Q: What does r2SCAN+D3(BJ) give for Ti substituting for Ta (Ti<sub>Ta</sub>) (6-fold site) in hexagonal Ta<sub>2</sub>Zr (P6<sub>3</sub>/mmc) (1 in 24) (remark: doubtful: it includes the strain energy of another functional's geometry)?
A: The substitution energy is 0.28 eV.

Task: estimate the PET-OMat-S (machine-learned potential) result for Mg substituting for Ag (Mg<sub>Ag</sub>) in tetragonal AgGa<sub>5</sub>In (P4/mmm) (1 in 8) (remark: doubtful: it relaxed to a cell whose proportions differ from the given one's by over 8%).
Answer: substitution energy -0.45 eV